Computed values

Calculations on CsCaCuH4 (P21/m) with DFT-r2SCAN yield a mean Bader charge (Cs) of 0.77 e, a mean Bader charge (Ca) of 1.49 e, a mean Bader charge (Cu) of 0.03 e and a mean Bader charge (H) of -0.57 e.